{"compound": "anatase (TiO2)", "system": "Al-for-Ti substitution, charge +1, spin 1, about Cs symmetry, nucleus: Al with 6 O at 1.87 to 2.06 Å, part of the defect, 1.98 Å from the atom with the most spin", "method": "hybrid DFT (HSE06)", "remark": "a lower, rearranged state exists; the sign means little, as η is near 1", "²⁷Al nuclear quadrupole coupling constant (NQCC) [MHz]": 4.52, "EFG asymmetry parameter η": 0.93}
{"compound": "monoclinic ZrO2", "space_group": "P21/c", "system": "In on Zr's site, net spin 1 μB at charge 0 and 0 μB at charge -1", "method": "r2SCAN + one-dimensional multiphonon theory with HSE06 coupling", "remark": "the same atoms are lower as another defect; depends on the cell's size; the host also self-traps holes; from an extrapolated curve; near or past the s-wave limit, so it only shows fast capture; such values missed their lab check badly, and real capture can be far faster", "direct nonradiative multiphonon hole capture cross section at T = 300 K, initial charge state -1 [cm²]": 2.2e-14}
{"compound": "reaction Al(MeCp)(CH3)2* → Al(MeCp)(CH3)* + CH3* on Al/Sc-terminated Al3Sc(111)", "method": "rev-vdW-DF2", "remark": "this method missed its lab check", "forward activation barrier from the adsorbed reactant [eV]": 0.48, "transition-state energy relative to the gas-phase reactant [eV]": -1.05}
{"compound": "unsupported (101) slab of rutile GeO2 (space group P42/mnm) containing 6 cation layers", "system": "2×1 supercell, 1 NH3 adsorbed on each surface per 46 Å² cell", "method": "LDA on r2SCAN+rVV10 geometries", "remark": "not checked against measurements; sensitive to the arrangement of H", "absolute difference in E_vac between the top and bottom surfaces [eV]": 0.00}